compound & case & method & remark & result \\
\hline
freestanding HfO$_2$ membrane with (101) faces and 2 cation layers, derived from the tetragonal P42/nmc polymorph & clean slab, indexed to a 3.6 × 3.6 × 5.2 Å bulk cell & one-shot HSE06 on r2SCAN+rVV10 orbitals and geometries & this method missed its lab check; the k-mesh can miss a band edge & IE from the bulk valence band edge (two-face mean) 8.44 eV \\
isolated slab with 8 metal-atom layers built from bulk P21/c Hf$_{0.5}$Zr$_{0.5}$O$_2$ in the (011) orientation & alternating Hf/Zr layers, 3 substitution(s) of 2 F for one O per 38 Å² cell on each side & r2SCAN+rVV10 & the same calculation in HSE06 missed its lab check; the k-mesh can miss a band edge & IE from the bulk valence band edge (higher-E$_{vac}$ face) 9.68 eV; bulk-referenced ionization potential on the side with the lower vacuum level 9.61 eV \\
isolated slab with 6 metal-atom layers built from bulk P21/c ZrO$_2$ in the (001) orientation & clean surface & one-shot HSE06 on r2SCAN+rVV10 orbitals and geometries & not checked against measurements; the k-mesh can miss a band edge & two-surface average ionization energy (IE) 8.08 eV; electron affinity E$_{vac}$ − E$_C$ (avg. of both sides) 2.93 eV; calculated VBM–CBM gap (counting any surface states) 5.15 eV \\